With DFT (r2SCAN), we obtain for Ag4AuRu3(SO4)8 (C2/m) (remark: the magnetic order is undecided) a net magnetic moment of 0.06 μB per atom.
With DFT (r2SCAN), we obtain for the (301) surface of AgCu3O4 (Pmmm) a surface energy of 0.63 J/m².
Calculations on cubic Ca3SiO (No. 221) with DFT-PBEsol yield a shear modulus of 55 GPa and a Young's modulus of 128 GPa.
With DFT (r2SCAN), we obtain for monoclinic Rb2Hf4Zr2C3O6 (No. 14) a formation energy of -2.33 eV per atom.
Calculations on the (110) facet of orthorhombic Mn5As4 (No. 36) with DFT (r2SCAN) yield a surface energy of 0.91 J/m².
Calculations on CsGdF4 (Pnma) with DFT (r2SCAN) yield a formation energy of -3.92 eV per atom.
Calculations on a H interstitial in β-copper monoiodide (No. 164) with the study of a defect (r²SCAN+rVV10, against HSE06's band edges) yield a defect's formation energy in mid-gap, under the growth that favours it of 1.69 eV.
Calculations on tetragonal diboron trioxide (B2O3) (No. 140) with DFT (r2SCAN) yield a calculated least direct gap of 5.42 eV.
Calculations on trigonal Co2NiPt3 (No. 164) with DFT (r2SCAN) yield a density of 15.78 g/cm³, an energy above competing phases of 52 meV/atom, a cohesive energy of 5.28 eV/atom and a states at Fermi level of 0.86 per eV per atom.
With r²SCAN+D4, we obtain for trigonal LiB18N18 (No. 164) (no spin) a calculated band gap of 1.43 eV.
Calculations on monoclinic Sr2La2Mg2TaSbO12 (No. 4) with hybrid DFT (HSE06) yield a net magnetic moment of 0.00 μB per atom.
Calculations on monoclinic GaAlO3 (No. 11) with DFT (r2SCAN) yield a formation energy of -2.68 eV per atom.
With DFT (r2SCAN), we obtain for orthorhombic V3Ni9Cu2 (No. 65) a net magnetic moment of 0.00 μB per atom.
Calculations on monoclinic technetium trioxide fluoride (TcO3F) (No. 14) with r²SCAN+rVV10 yield a density of 4.21 g/cm³, an energy above competing phases of -10 meV/atom and a cohesive energy of 4.83 eV/atom.
With HSEsol, we obtain for monoclinic LiGdCu8Mg2Si4Te4Se12 (No. 6) a density of 5.23 g/cm³ and an energy above competing phases of 43 meV/atom.
With DFT (r2SCAN), we obtain for a neutral missing O atom in tetragonal Ba7LaIn4Ta4O24 (No. 111) (O-rich) a formation energy of 4.36 eV.
With hybrid DFT (HSE06), we obtain for monoclinic Rb3Cr7O12 (No. 12) a calculated band gap of 4.02 eV.
With optB86b-vdW, we obtain for orthorhombic CsLiO (No. 64) a net magnetic moment of 0.00 μB per atom.
With DFT (r2SCAN), we obtain for trigonal Hf8Zr8C12F9 (No. 164) a formation energy of -1.89 eV per atom.
Calculations on orthorhombic RbNbTeO6 (No. 46) with DFT (r2SCAN) yield a volume of 15.2 Å³ per atom.
Calculations on tetragonal Tb4Ga13 (No. 123) with DFT (r2SCAN) (remark: 4f levels left out) yield a calculated band gap of 0.00 eV.
With r²SCAN+U+rVV10, we obtain for Tl2W2O7 (P-1) a formation energy of -1.91 eV per atom.
Calculations on orthorhombic TaAsO4 (No. 33) with hybrid DFT (HSE06) yield a volume of 13.3 Å³ per atom.
Calculations on Sc5HfN4 (C2/m) with DFT (r2SCAN) yield a formation energy of -1.71 eV per atom.